With PET-MAD-S 1.6 (machine-learned potential), we obtain for Ga substituting for Si in YSi2 (P6/mmm) (1 in 16) a ΔE_sub of -0.31 eV. With DFT-PBEsol, we obtain for the point defect N(O) in CaCl2-type GeO2 (Pnnm) (1-in-16 doping, with -1% equibiaxial strain parallel to (100)) a ΔE_sub of 4.36 eV. With MACE-MPA-0 (machine-learned potential), we obtain for the point defect In(Si) in SiGe3O8 (C2) (1 of 4 replaced) a ΔE_sub of 5.78 eV. With AM05, we obtain for Zn substituting for B in Mg₃BN₃ (P6₃/mmc, No. 194) (on 1 of 8 sublattice sites) (remark: doubtful: it includes the strain energy of another functional's geometry) a ΔE_sub of 3.58 eV. With DFT-r2SCAN, we obtain for the point defect S(N) in rocksalt TiN (1 of 16 replaced) (remark: doubtful: it includes the strain energy of another functional's geometry) a ΔE_sub of 3.07 eV. With DFT-PBE, we obtain for the point defect Bi(Zr) in Zn4ZrSb2As2 (P4/mmm) (1 of 4 replaced) (remark: doubtful: it includes the strain energy of another functional's geometry) a ΔE_sub of 2.45 eV. With PBE+D3(BJ), we obtain for the point defect I(Te) in trigonal Te (P3_121) (1 of 27 replaced) (remark: doubtful) a ΔE_sub of -0.12 eV. With DFT-PBE, we obtain for Sn substituting for Li (site 1 of 2) in Li3Mg3Ag2 (Amm2) (1 in 12) (remark: doubtful: it includes the strain energy of another functional's geometry) a ΔE_sub of -0.30 eV. Calculations on the point defect Pb(Au) in Au2S (Pn-3m) (1 of 16 replaced) with PET-OMAD-S (machine-learned potential) (remark: doubtful: the cells may differ in a second way, such as a distortion that only some of them made, so their differences needn't come from the stated change) yield a ΔE_sub of -0.26 eV. With DFT-PBEsol, we obtain for the point defect Cu(Si) in WGeSi (I4mm) (1 of 9 replaced) a ΔE_sub of 1.21 eV. Calculations on the point defect Si(B) in ScBS3 (I-4m2) (1 of 5 replaced) with DFT-PBEsol yield a ΔE_sub of -1.65 eV. Calculations on the point defect Ag(Zn) in ZnSiSb2 (R3m) (1 of 7 replaced) with optB88-vdW (remark: doubtful: it includes the strain energy of another functional's geometry) yield a ΔE_sub of 0.80 eV. With PET-MAD-S 1.6 (machine-learned potential), we obtain for the point defect Si(In) in AuIn2 (Fm-3m) (1 of 16 replaced) a ΔE_sub of 0.98 eV. With PW91, we obtain for the point defect Si(P) (site 2 of 5) in Ga4Al4P5As3 (Cm) (1 of 10 replaced) (remark: doubtful: it includes the strain energy of another functional's geometry) a ΔE_sub of 2.04 eV. With PBE+D3(BJ), we obtain for vanadium substituting for titanium in TiAsCl (P3m1) (1-in-9 doping, with -1% equibiaxial strain parallel to (0001)) a ΔE_sub of 1.44 eV. With r2SCAN+rVV10, we obtain for the point defect Mn(Ti) in ThTi2O6 (C2/c) (1 of 8 replaced) (remark: doubtful: it includes the strain energy of another functional's geometry) a ΔE_sub of 3.89 eV.